Computed values

| Formula | Symmetry | Method | Lowest optical phonon frequency at Γ (imaginary shown as negative) [cm^-1] |
|---|---|---|---|
| FeAlGe | I4mm | HSE06 | 188.3 |
| La2Ni3MnGe4 | P-4m2, no. 115 | PET-OMat-S (machine-learned potential) | 74.22 |
| Co3Ni5Sn4 | P3m1, no. 156 | SevenNet-l3i5 (machine-learned potential) | 22.68 |
| Zn3CrO6 | R3 | MACE-MPA-0 (machine-learned potential) | 103.1 |
| Lu2BiO2 | I4/mmm | HSE06 | 48.89 |
| AgHF2 | P63/mmc, no. 194 | Hartree-Fock | -280.8 |
| KBrF2 | R-3m | vdW-DF-cx | 104.6 |
| CoCuAl | P3m1 | PBEsol | 72.36 |